DFT results

cubic yttrium sesquioxide [Ia-3], H in an interstitial position (H_i), charge +1, C1 symmetry, local vibrational mode: the 2nd highest of 3, a bend or wag of H across its bond to O
functional: r²SCAN
Δω_harm (H→D at the defect): -276.9 1/cm
ratio of harmonic wavenumbers before and after replacing the H atom in the defect with deuterium: 1.374
harmonic wavenumber shift Δν for ¹⁸O-for-¹⁶O substitution at one oxygen atom 0.99 Å from the defect's hydrogen: -1.2 1/cm

amorphous Al2O3 with a surface OH density of 7.2 nm⁻², C atom (bonded to 3 H and N; C-N 1.48 Å; one of 7 alike) of intact adsorbed Mo(NMe2)4, adsorbed at a surface density of 0.90 × 10¹⁴ per cm²
functional: r2SCAN ΔSCF on r2SCAN+rVV10 geometries
remark: not checked against measurements; one small patch, and a learned potential made the glass; the surface is metastable, as it has a lower form; at best metastable, as a reacted form is lower
core-level C 1s binding-energy shift (relative to C bonded to 3 H and N in gaseous Mo(NMe2)4): 0.13 eV
initial-state part of the C 1s shift (relative to C bonded to 3 H and N in gaseous Mo(NMe2)4): 0.90 eV
final-state (screening) part of the C 1s shift (relative to C bonded to 3 H and N in gaseous Mo(NMe2)4): -0.77 eV